## AlGaTa in Cmcm
r2SCAN results
absorptive part of the interband relative permittivity at 3 eV: 19
absorptive part of the interband relative permittivity at 5 eV: 19

## Sr2Ta2O7 (strontium pyrotantalate) in Cmc2_1
r2SCAN results
avg. Bader charge (Sr): 1.66 e
avg. Bader charge (Ta): 3.00 e
avg. Bader charge (O): -1.33 e